When the reaction CH3N(CH3)CH2CH* → CH3N(CH3)CHCH* + H* on Al-terminated NiAl(100) is calculated with rev-vdW-DF2, the d(C–H) at the transition state for the bond being cleaved is 1.83 Å, the ν‡ (magnitude of the imaginary frequency, fixed slab) is 515 cm^-1, the transition-state net Bader charge of the adsorbate is -1.76 e and the zero-point energy correction to the forward activation energy is -0.17 eV.

We ran HSE06 on Ba on Hf's site next to W on Hf's site in monoclinic HfO2 (P21/c) (charge -2, spin 1, about C1 symmetry, nucleus: W with 7 O at 1.94 to 2.27 Å, part of the defect and with the most spin) (remark: transition-metal guests' couplings missed their lab check; the orbital term is left out, and may be large; the isotropic part lacks core polarization; in a test radical the isotropic part was over 25% off the all-electron value) and found that its anisotropic ¹⁸³W hyperfine coupling constant b (A∥ = a + 2b) is -9.02 MHz.